Simulation summary

[DD-PBE0 on HSE06 geometries] 4H-silicon carbide, interstitial Fe, 4H polytype, charge 0, spin 1, about C3v symmetry, nucleus: C with 4 Si at 1.81 to 1.96 Å and 1 Fe at 2.05 Å, 2.05 Å from the atom with the most spin, mean of 3 alike: isotropic ¹³C hyperfine coupling a = -1.28 MHz, axial ¹³C hyperfine coupling b (A∥ = a + 2b) = 1.76 MHz, net spin on the atom (in its Voronoi cell) = 0.014 electrons
[DD-PBE0 on HSE06 geometries] C (space group Fd-3m), O on C's site, charge -1, spin 1/2, about Cs symmetry, nucleus: C with 4 C at 1.49 to 1.55 Å, 1.49 Å from the atom with the most spin: isotropic ¹³C hyperfine coupling a = -16.9 MHz, axial ¹³C hyperfine coupling b (A∥ = a + 2b) = 1.03 MHz, net spin on the atom (in its Voronoi cell) = -0.004 electrons